DFT results

According to WC, NaCl-type lanthanum monophosphide (remark: doubtful) has a density of states within about 0.2 eV of the Fermi energy of 0.105 states/eV per atom. According to r²SCAN, the (010) surface of HfTa2ZrNbC5 (Imm2) (6.8 Å film) has a density of states within about 0.2 eV of the Fermi energy of 0.208 states/eV per atom.